Computed values

gas-phase reaction GeH3Me → GeH2Me + H; PBE0-D3(BJ); initial-state Ge-H bond length for the ligand that is lost 1.530 Å; total Wiberg-Mayer bond order to the leaving ligand 0.96; relaxed bond stiffness (inverse compliance) of the bond being cleaved 266 N/m; q<sub>Bader</sub>(leaving ligand) in the reactant -0.36 e; electronic bond dissociation energy without fragment relaxation 361 kJ mol⁻¹